Simulation summary

We ran r²SCAN+U+rVV10 on MnCO3·H2O in P2_1/c, #14 and found that its mass per unit volume is 3.08 g/cm³ and its decomposition energy (negative if stable) is 17 meV/atom. We ran r2SCAN meta-GGA on Cr2F5 in C2/c, #15 and found that its mass per unit volume is 3.96 g/cm³, its decomposition energy (negative if stable) is 69 meV/atom, its atomization energy per atom is 4.51 eV per atom and its D(EF) is 0.21 per eV per atom. When AlLiSe2 in I-42d, #122 is calculated with r2SCAN meta-GGA, the mass per unit volume is 3.44 g/cm³, the decomposition energy (negative if stable) is -101 meV/atom and the atomization energy per atom is 3.82 eV per atom. When rhombohedral AlLiK2F6 is calculated with r2SCAN meta-GGA, the mass per unit volume is 3.04 g/cm³, the decomposition energy (negative if stable) is -29 meV/atom and the atomization energy per atom is 4.70 eV per atom. In experiments on AlLiK2F6 (high-temperature form, P3m1), the density is 2.998 g/cm³ (single crystal, X-ray density, X-ray diffraction). We ran r2SCAN meta-GGA on PtNi3 in Pnma, #62 and found that its mass per unit volume is 12.81 g/cm³, its decomposition energy (negative if stable) is 32 meV/atom, its atomization energy per atom is 4.97 eV per atom and its D(EF) is 0.73 per eV per atom. We ran r2SCAN meta-GGA on KAsO3 in Pbcn, #60 and found that its mass per unit volume is 3.36 g/cm³, its decomposition energy (negative if stable) is -24 meV/atom and its atomization energy per atom is 4.12 eV per atom. When SrLi2O2 in P-3m1, #164 is calculated with r2SCAN meta-GGA, the mass per unit volume is 3.71 g/cm³, the decomposition energy (negative if stable) is 71 meV/atom and the atomization energy per atom is 4.43 eV per atom. When Mn11SiO24 in Pmmm is calculated with r²SCAN+U, the mass per unit volume is 5.14 g/cm³ and the decomposition energy (negative if stable) is 16 meV/atom.